compound; space group; functional; remark; result
rhombohedral Ni15 Y2 Zn2; R-3m; DFT-r2SCAN; -; "(ρλ)_max (worst transport axis) 15.8 ×10⁻¹⁶ Ω m²; spin polarisation of the current 50 %"
Mg3Ru2IrSn3; P-62m; DFT-r2SCAN; -; "hyperbolic bandwidth 0.00 eV; average imaginary part of the interband relative permittivity (800–2500 nm) 35"
orthorhombic Cs1 F6 Ga1 Mn1; Imma; r2SCAN+U; -; atomic volume 16.1 Å³/atom
monoclinic As1 Cu1 Fe1 O6; C2/c; r2SCAN+U; -; 46 component of the elastic stiffness tensor in Voigt notation -2.5 GPa
monoclinic K3 Se6 Sm2 Y1; C2/m; r2SCAN+rVV10 shifted to the HSE06 gap; 4f levels left out; "direct optical absorption onset E_onset at 1 μm⁻¹ 3.40 eV; calculated absorption threshold measured from the band-gap energy 0.72 eV; direct optical absorption onset E_onset at 10 μm⁻¹ 3.51 eV; α_direct at λ = 589 nm 0.00 per μm; theoretical maximum power conversion efficiency of a 0.5 μm thick solar cell from direct absorption 1.4 %"
tetragonal Ge3 Mg1 Pt4 Y2; P-4m2; DFT-r2SCAN; -; "intraband plasma frequency 4.19 eV; root-mean-square Fermi velocity 4.37 ×10⁵ m/s; ρ·λ 13.3 ×10⁻¹⁶ Ω m²; plasma frequency along the direction where it is lowest 4.16 eV; Drude plasma energy (maximum over directions) 4.24 eV; best-axis ρλ 12.4 ×10⁻¹⁶ Ω m²"
rhombohedral F12 Hg1 Na6; R-3; DFT-r2SCAN; -; calculated band gap with SOC 0.00 eV
rhombohedral Au2 Ge1 In1; R-3m; DFT-r2SCAN; -; E_form -0.03 eV/atom
Y4Zn2In5; P2/m; DFT-r2SCAN; -; 46 component of the elastic stiffness tensor in Voigt notation 3.6 GPa
Prussian blue analogue K2NiFe(CN)6; -; DFT-r2SCAN; -; electron effective mass 4.30 m_e
orthorhombic Mg14 O16 Ti1 V1; Pmmm; DFT-HSE06; -; calculated band gap 1.77 eV
tetragonal Cu4 Sc1 Zn8; I4/mmm; DFT-r2SCAN; -; atomic volume 13.8 Å³/atom
Na4BiIn3O8; R-3m; DFT-r2SCAN; -; atomic volume 13.1 Å³/atom
rhombohedral Ga4 Ni1 Pd3; R3; DFT-r2SCAN; -; "interband contribution to ε_2 at 0.5 eV 45; interband contribution to ε_2 at 0.75 eV 45; interband contribution to ε_2 at 1 eV 25; interband contribution to ε_2 at 1.25 eV 23; interband contribution to ε_2 at 1.5 eV 24; interband contribution to ε_2 at 2 eV 31"
orthorhombic zinc selenate (ZnSeO4); Cmcm; DFT-r2SCAN; -; "shear elastic modulus 38.1 GPa; Young's modulus (Y) 96.8 GPa; Poisson's coefficient ν 0.27; mass density 4.75 g/cm³; modulus of hydrostatic compression 66.0 GPa; universal anisotropic index 0.45"
rhombohedral Pt1 Te6 Ti3; R-3; DFT-HSE06; -; calculated band gap with SOC 0.00 eV